| Formula | Space group | Method | Remark | Result |
|---|---|---|---|---|
| Sr2FeOsO6 | P-1 | r2SCAN | - | maximum on-site magnetic moment 3.79 μB; net magnetization 0.00 T; E(lowest non-FM order) − E(FM) -253 meV per magnetic atom |
| H9 Ni1 Sc2 | Immm | r2SCAN | - | maximum on-site magnetic moment 0.65 μB; net magnetization 0.00 T; absolute value of the spin polarization at E_F 0.0 %; E(lowest non-FM order) − E(FM) -27 meV per magnetic atom |
| Fe1 Li1 S2 | I-42d | r2SCAN+rVV10 | - | maximum on-site magnetic moment 3.42 μB; net magnetization 0.00 T; E(lowest non-FM order) − E(FM) -501.7 meV per magnetic atom |
| Pt3 Ta3 Ti2 | P6_3/mcm | r2SCAN | the magnetic order is undecided | maximum on-site magnetic moment 0.31 μB; net magnetization 0.14 T; absolute value of the spin polarization at E_F 24 %; E(lowest non-FM order) − E(FM) 4 meV per magnetic atom |
| CeScMn4 | I-4m2 | r2SCAN | - | maximum on-site magnetic moment 3.61 μB; net magnetization 0.05 T; absolute value of the spin polarization at E_F 23 % |
| NaAuTaTe3 | P21/m | r2SCAN | - | maximum on-site magnetic moment 0.45 μB; net magnetization 0.00 T; absolute value of the spin polarization at E_F 0.0 %; E(lowest non-FM order) − E(FM) -14 meV per magnetic atom |
| Co2 F6 Zn1 | Immm | r2SCAN+rVV10 | - | maximum on-site magnetic moment 2.67 μB; net magnetization 0.00 T; E(lowest non-FM order) − E(FM) -10 meV per magnetic atom |
| Mg2 Mn1 Na1 O4 | P4/mbm | PBE | - | maximum on-site magnetic moment 3.15 μB; net magnetization 0.57 T; absolute value of the spin polarization at E_F 99 %; E(lowest non-FM order) − E(FM) 19 meV per magnetic atom |
| Co4 Ge2 Lu1 | P4_2/mnm | r2SCAN | - | maximum on-site magnetic moment 1.66 μB; net magnetization 0.74 T; absolute value of the spin polarization at E_F 39 %; E(lowest non-FM order) − E(FM) 59 meV per magnetic atom |
| TiV2H | P4/nmm | r2SCAN | - | maximum on-site magnetic moment 1.20 μB; net magnetization 0.00 T; absolute value of the spin polarization at E_F 0.0 %; E(lowest non-FM order) − E(FM) -36 meV per magnetic atom |
| Ca2 Mn1 N3 Sr1 | P2_1/m | r2SCAN | - | maximum on-site magnetic moment 1.37 μB; net magnetization 0.20 T; absolute value of the spin polarization at E_F 100 %; E(lowest non-FM order) − E(FM) 14 meV per magnetic atom |
| Br1 Co1 La1 | P-3m1 | r2SCAN | the magnetic order is undecided | maximum on-site magnetic moment 1.73 μB; net magnetization 0.15 T; absolute value of the spin polarization at E_F 30 %; E(lowest non-FM order) − E(FM) 0.0 meV per magnetic atom |